| Crystal | Space group | System | Theory | Remark | Result |
|---|---|---|---|---|---|
| Zr6SiSb2 | P-62m | - | PET-OMAD-S (machine-learned potential) | - | formation energy -0.80 eV atom⁻¹ |
| C10Br22 | P-1 | -1.6% biaxial strain in the (100) plane | HSEsol | - | computed electronic band gap 0.00 eV |
| PdAu5Ag4 | Cmmm | - | r2SCAN | - | cell volume per atom 17.1 Å³ per atom |
| NiTiGe | P4/nmm | - | MS-PBEl | doubtful: it includes the strain energy of another functional's geometry | formation energy -0.69 eV atom⁻¹ |
| TiAl2BaO6 | R-3 | - | PBEsol | - | m_e* 2.27 mₑ |
| AlGaCo | P4_2/mmc | - | WC | - | D(E) averaged from about 0.2 eV below to about 0.2 eV above E_F 0.506 states/eV per atom |
| Y2La2Ge2O | I4/mmm | - | PBEsol | - | lowest optical phonon frequency at Γ (imaginary shown as negative) 78.11 cm⁻¹ |
| USbAsO6 | - | sheet | r2SCAN+D3(BJ)+SOC | doubtful | electron affinity χ 4.39 eV |